Simulation summary

| Compound | Method | Remark | Result |
|---|---|---|---|
| amorphous Zr70La30 oxide | r2SCAN with HSE06's shift | a learned potential made the glass | computed Tauc-plot optical bandgap 5.20 eV; n at 633 nm 2.147 |
| amorphous Sb28Ge20Se47Te5 | r2SCAN with HSE06's shift | a learned potential made the glass; this method failed a lab check: Tauc gap, between like materials | computed Tauc-plot optical bandgap 1.04 eV |
| amorphous Si54B46 oxynitride with 38% N | r2SCAN with HSE06's shift | a learned potential made the glass | computed Tauc-plot optical bandgap 5.14 eV; n at 633 nm 1.651 |
| glassy Ge–Sb–Te–Se (20 at.% Ge, 5 at.% Sb, 25 at.% Te and 50 at.% Se) | r2SCAN with HSE06's shift | a learned potential made the glass; this method failed a lab check: Tauc gap, between like materials | computed Tauc-plot optical bandgap 1.20 eV |
| glassy silicon potassium sodium oxide (K/(Si+K+Na) = 0.3, Na/(Si+K+Na) = 0.14) | r2SCAN with HSE06's shift | a learned potential made the glass | computed Tauc-plot optical bandgap 5.56 eV; n at 633 nm 1.499 |
| glassy SiAlCaON (19.2 at.% Si, 12.5 at.% Al, 10 at.% Ca, 40.8 at.% O and 17.5 at.% N) | r2SCAN with HSE06's shift | a learned potential made the glass | computed Tauc-plot optical bandgap 5.20 eV; n at 633 nm 1.748 |
| amorphous Ta50La45Hf5 oxide | r2SCAN with HSE06's shift | a learned potential made the glass | computed Tauc-plot optical bandgap 5.03 eV; n at 633 nm 2.071 |
| glassy Si–As–Te–Se (8 at.% Si, 27 at.% As, 40 at.% Te and 25 at.% Se) | r2SCAN with HSE06's shift | a learned potential made the glass; this method failed a lab check: Tauc gap, between like materials | computed Tauc-plot optical bandgap 0.869 eV |
| glassy Ge–Te–Se (40 at.% Ge, 33 at.% Te and 27 at.% Se) | r2SCAN with HSE06's shift | a learned potential made the glass; this method failed a lab check: Tauc gap, between like materials | computed Tauc-plot optical bandgap 0.718 eV |
| glassy Ge–Te–Se–S (15 at.% Ge, 44 at.% Te, 5 at.% Se and 36 at.% S) | r2SCAN with HSE06's shift | a learned potential made the glass; this method failed a lab check: Tauc gap, between like materials | computed Tauc-plot optical bandgap 0.945 eV |
| amorphous Si63Sr37 oxynitride with 35% N | r2SCAN with HSE06's shift | a learned potential made the glass | computed Tauc-plot optical bandgap 4.98 eV; n at 633 nm 1.760 |
| amorphous Zn56Ge30W14 oxide | r2SCAN with HSE06's shift | a learned potential made the glass | computed Tauc-plot optical bandgap 3.94 eV; n at 633 nm 1.904 |
| glassy hafnium niobium yttrium oxide (Nb/(Hf+Nb+Y) = 0.29, Y/(Hf+Nb+Y) = 0.12) | r2SCAN with HSE06's shift | a learned potential made the glass | computed Tauc-plot optical bandgap 4.43 eV; n at 633 nm 2.131 |
| glassy Ga–Si–Se (25 at.% Ga, 15 at.% Si and 60 at.% Se) | r2SCAN with HSE06's shift | a learned potential made the glass; this method failed a lab check: Tauc gap, between like materials | computed Tauc-plot optical bandgap 1.96 eV |
| amorphous Si50Mg36Al14 oxide | r2SCAN with HSE06's shift | a learned potential made the glass | computed Tauc-plot optical bandgap 5.96 eV; n at 633 nm 1.568 |
| glassy silicon potassium phosphorus lithium oxide (K/(Si+K+P+Li) = 0.28, P/(Si+K+P+Li) = 0.16, Li/(Si+K+P+Li) = 0.05) | r2SCAN with HSE06's shift | a learned potential made the glass | computed Tauc-plot optical bandgap 6.51 eV; n at 633 nm 1.479 |